DFT results

- unsupported slab model of β-Ga2O3(010) built from 10 cation layers of the C2/m crystal, reference cell for hkl: 12.2 × 3.0 × 5.8 Å, adsorbate loading per face: 3 NH3 per 69 Å²: r2SCAN+rVV10 (remark: not checked against measurements) surface stress along the 5.81 Å cell edge (tensile positive) 0.21 N/m, surface stress τ transverse to the 5.81 Å unit-cell edge (τ > 0 tensile) -1.14 N/m, shear surface stress abs(f12) (axis 1 along the 5.81 Å lattice vector) 0.49 N/m